DFT results

Q: What does r²SCAN give for Li7Cr2O6F3 (space group C2/m)?
A: The theoretical electronic band gap is 0.67 eV.

Task: estimate the r²SCAN result for CsLiCdS2 (space group P3m1).
Answer: E_form -1.21 eV atom⁻¹

Task: estimate the PBEsol, quasi-harmonic to first order result for Ni3Pb2S2 (space group R-3m).
Answer: direction-averaged linear CTE at 300 K from PBEsol 17.9 ppm/°C, DFT-PBEsol average linear TEC in the range 300–1000 K 18.2 ppm/°C, thermodynamic Gruneisen parameter γth from PBEsol at T = 300 K 1.72 and isochoric thermal pressure coefficient at 300 K calculated with the PBEsol functional 3.88 MPa/K

Q: What does HSE give for Ba2SnPoO6 (space group Fm-3m)?
A: The atomic volume is 15.5 Å³ per atom.

Task: estimate the LDA result for PrScO3 (praseodymium scandate) (space group Pnma).
Answer: high-frequency dielectric constant ε∞ 5.00, lowest optical phonon frequency ω_opt(Γ) 93 cm⁻¹, highest zone-centre vibrational frequency including the LO shift 682 cm⁻¹ and average polar-mode frequency ⟨ω⟩ 221 cm⁻¹

Task: estimate the r2SCAN+rVV10 result for RbBr3 (space group R-3m).
Answer: εs 8.4

Q: What does r2SCAN+rVV10 give for ZnSiN2 (space group I-42d)?
A: The ρ is 4.96 g/cm^3, the decomposition energy ΔEd (compound minus competing phases) is 6 meV atom⁻¹ and the cohesive energy is 5.04 eV atom⁻¹.

Task: estimate the isotropic Eliashberg theory in PBEsol result for InBi (indium bismuthide) (space group P4/nmm).
Answer: superconducting critical temperature Tc from the isotropic Eliashberg equations 0.0 K